DFT results

PBEsol run on CuScOTe in #166 finished: formation energy = -1.64 eV/atom
PBEsol run on AlCo2Ta2 in #127, ε_biax = +3% in the (001) plane finished: volume = 14.4 Å³/atom